Computed values

When ordered ReS1.25Se0.5Te0.25 in P3m1, no. 156 is calculated with rev-vdW-DF2, the density of states within about 0.4 eV of the Fermi level is 0.836 states/eV per atom.

When Co2Nb in P63/mmc, no. 194 (-1.5% uniaxial strain along [0001], other dimensions held) is calculated with AM05, the density of states within about 0.4 eV of the Fermi level is 1.434 states/eV per atom, the spin polarisation near the Fermi level is -5.88 % and the largest spin moment on one atom is 0.607 μB.

We ran OFR2 on W6CoPtNi4 in Amm2 (-1.5% biaxial strain in the (100) plane) and found that its density of states within about 0.4 eV of the Fermi level is 0.777 states/eV per atom, its energy relative to the unstrained cell is 12.17 meV/atom and its mean in-plane stress, positive in tension is -9.774 GPa.

We ran r²SCAN on Ge5Ni4V2 in Ibam, no. 72 and found that its density of states within about 0.4 eV of the Fermi level is 0.638 states/eV per atom.